Computed values

SevenNet-0 (machine-learned potential) gives La4Au3Ag [Pmm2] a bulk modulus of 57 GPa.